{"compound": "single Cu adatom on Cu(100) at an O coverage of 0.25 ML", "method": "transition-state theory on r²SCAN+rVV10", "remark": "not checked against measurements; the added element's arrangement is assumed", "Γ_hop per path in the easiest direction at 25 °C [s⁻¹]": 0.32, "Γ_hop per path in the easiest direction at 100 °C [s⁻¹]": 140, "Γ_hop per path in the easiest direction at 250 °C [s⁻¹]": 140000, "Γ_hop per path in the easiest direction at 400 °C [s⁻¹]": 6.4e+06}
{"compound": "Au adatom on W(110)", "method": "transition-state theory on PBEsol with r²SCAN+rVV10's prefactor", "remark": "the same calculation in r2SCAN+rVV10 missed its lab check on barriers", "Γ_hop per path in the easiest direction at 25 °C [s⁻¹]": 3.8e+07, "Γ_hop per path in the easiest direction at 100 °C [s⁻¹]": 2.9e+08, "Γ_hop per path in the easiest direction at 250 °C [s⁻¹]": 2.9e+09, "Γ_hop per path in the easiest direction at 400 °C [s⁻¹]": 1e+10}
{"compound": "one Ru adatom on Ru(0001) with substitutional Si at x = 0.25 in the first atomic layer", "method": "transition-state theory on RPBE with PBEsol's prefactor", "remark": "not checked against measurements; the added element's arrangement is assumed", "Γ_hop per path in the easiest direction at 25 °C [s⁻¹]": 0.00021, "Γ_hop per path in the easiest direction at 100 °C [s⁻¹]": 0.39, "Γ_hop per path in the easiest direction at 250 °C [s⁻¹]": 2000, "Γ_hop per path in the easiest direction at 400 °C [s⁻¹]": 240000}
{"compound": "single Cu adatom on fcc Co(100)", "method": "transition-state theory on r²SCAN+rVV10 with RPBE's prefactor", "remark": "this method missed its lab check on barriers", "Γ_hop per path in the easiest direction at 25 °C [s⁻¹]": 90000, "Γ_hop per path in the easiest direction at 100 °C [s⁻¹]": 2.9e+06, "Γ_hop per path in the easiest direction at 250 °C [s⁻¹]": 1.5e+08, "Γ_hop per path in the easiest direction at 400 °C [s⁻¹]": 1.3e+09}
{"compound": "a single Co adatom on Mo(110) under 3% of biaxial tension", "method": "transition-state theory on RPBE with r²SCAN+rVV10's prefactor", "remark": "not checked against measurements; functionals disagree on its spin", "Γ_hop per path in the easiest direction at 25 °C [s⁻¹]": 140000, "Γ_hop per path in the easiest direction at 100 °C [s⁻¹]": 4.2e+06, "Γ_hop per path in the easiest direction at 250 °C [s⁻¹]": 1.9e+08, "Γ_hop per path in the easiest direction at 400 °C [s⁻¹]": 1.6e+09}
{"compound": "Mo adatom on Al(111)", "method": "transition-state theory on RPBE with r²SCAN+rVV10's prefactor", "remark": "the same calculation in r2SCAN+rVV10 missed its lab check on barriers; a lower route may have been missed; a lower site may have been missed; functionals disagree on its spin", "Γ_hop per path in the easiest direction at 25 °C [s⁻¹]": 5.7e+08, "Γ_hop per path in the easiest direction at 100 °C [s⁻¹]": 3.3e+09, "Γ_hop per path in the easiest direction at 250 °C [s⁻¹]": 2.4e+10, "Γ_hop per path in the easiest direction at 400 °C [s⁻¹]": 7.2e+10}
{"compound": "one Ir adatom on Ir(111) with substitutional W at x = 0.25 in the first atomic layer", "method": "transition-state theory on RPBE with r²SCAN+rVV10's prefactor", "remark": "not checked against measurements; the added element's arrangement is assumed", "Γ_hop per path in the easiest direction at 25 °C [s⁻¹]": 2.4e-05, "Γ_hop per path in the easiest direction at 100 °C [s⁻¹]": 0.065, "Γ_hop per path in the easiest direction at 250 °C [s⁻¹]": 530, "Γ_hop per path in the easiest direction at 400 °C [s⁻¹]": 78000}